Computed values

Compound & Case & Method & Remark & Result \\
\hline
hydroxylated m-HfO$_2$($\bar{1}$11) with 2.3 terminal OH, 2.3 bridging OH and 2.3 H$_2$O per nm² & N atom (in C6H19HfN3; bonded to 2 C and Hf) of reacted Hf(NMe2)4 (split into C6H19HfN3 (with H from the slab, on Hf and O) and C2H7N (with H from the slab, with no bond to the surface)), surface coverage 0.76 nm⁻² & PBEsol ΔSCF on r2SCAN+rVV10 geometries & not checked against measurements; other products may be lower & N 1s BE shift from N attached to 2 C and one Hf in TDMAHf vapor -0.57 eV \\
bare Cu(100) & N atom (bonded to 2 H and C, and to Cu of the surface) of intact adsorbed aniline, coverage 0.99 per nm² & PBEsol ΔSCF on r2SCAN+rVV10 geometries & not checked against measurements & core-level N 1s binding-energy shift (relative to N bonded to 2 H and C in gaseous aniline, after adding the adsorbate-free surface's work function) -0.13 eV \\
ZrO$_2$($\bar{1}$11) (monoclinic, hydroxylated, bridging OH at 4.5 nm⁻²) & N atom (bonded to 3 C, and to Zr of the surface) of intact adsorbed NEt3, surface coverage 0.75 nm⁻² & PBEsol ΔSCF on r2SCAN+rVV10 geometries & not checked against measurements & core-level N 1s binding-energy shift (relative to N bonded to 3 C in gaseous NEt3) -0.22 eV \\
surface-hydroxylated (0001) α-Al$_2$O$_3$ (areal density of bridging OH = 15.3 nm⁻²) & N atom (bonded to 3 C and Al) of intact adsorbed AlH3(NMe3), surface coverage 0.73 nm⁻² & PBEsol ΔSCF on r2SCAN+rVV10 geometries & not checked against measurements & core-level N 1s binding-energy shift (relative to N bonded to 3 C and Al in gaseous AlH3(NMe3)) -1.64 eV \\
gallium nitride & complex formed by H at an interstitial site and Cd replacing Ga (H$_{i}$–Cd$_{Ga}$), charge 0, atom: N with 3 Ga at 1.90 to 1.91 Å and 1 Cd at 2.16 Å, 2.2 Å from the defect & HSE06 ΔSCF on r2SCAN geometries & such values missed their lab check & N 1s binding energy shift with respect to the pristine bulk -0.54 eV \\